First-principles data

2D heterostructure SnS$_2$/SnSe
functional: r2SCAN+rVV10 with HSE06 band edges
remark: unreliable, as it has next to no gap
conduction band lineup (SnS$_2$ measured from SnSe): -1.079 eV

2D heterostructure GeH/MoSi$_2$N$_4$
functional: r2SCAN+rVV10 with HSE06 band edges
conduction band lineup (GeH measured from MoSi$_2$N$_4$): 0.395 eV